Simulation summary

When a (10-11)-oriented surface of rhombohedral carbon (space group R-3) (4.0 Å slab, dangling bonds saturated with H) is calculated with PBE, the CBM depth below vacuum is 0.5 eV.